DFT results

According to r²SCAN, MgRhIn [I4mm] has an energy of formation of -0.43 eV per atom. At the r²SCAN level, ErInO₃ [Ibca] shows an energy of formation of -2.88 eV per atom. According to r2SCAN+D4, Li₂NbN₂ [P-3m1] has an energy of formation of -1.02 eV per atom. According to r2SCAN+rVV10, Rb2AgAu2 [Immm] has an energy of formation of -0.19 eV per atom. According to r²SCAN, CsTlBa₂V₂O₈ [P3] has an energy of formation of -2.65 eV per atom. According to r2SCAN+U, Nb₆V₃O₁₁ [P1] has an energy of formation of -2.42 eV per atom. According to r²SCAN, Be₂SiC₂ [P4₂/nmc] has an energy of formation of -0.11 eV per atom. At the r²SCAN level, LiZnSCl [R3m] shows an energy of formation of -1.46 eV per atom. According to r2SCAN+U, A-site-ordered perovskite SrCu₃Sn₄O₁₂ has an energy of formation of -1.76 eV per atom. At the r2SCAN+rVV10 level, beta-KBiS₂ shows an energy of formation of -0.95 eV per atom. At the r²SCAN level, LiCuFeSnS4 [Pc] shows an energy of formation of -0.69 eV per atom. At the r²SCAN level, CsBa2GeO4F [I4/mcm] shows an energy of formation of -2.72 eV per atom. At the r2SCAN+U level, Pb₂MgMoO₆ [Fm-3m] shows an energy of formation of -1.95 eV per atom. At the r2SCAN+U level, Ca₂CuTeO₆ [P2₁/c] shows an energy of formation of -2.12 eV per atom. According to r²SCAN, Sr2Hf2Ta3Fe4Sb5S2 [I-4m2] has an energy of formation of -0.72 eV per atom. Experiment gives Na2W2O7 (Cmce) a formation enthalpy of -574.8 kcal/mol (298 K). At the r²SCAN level, Na₂W₂O₇ [Cmc2₁] shows an energy of formation of -2.33 eV per atom.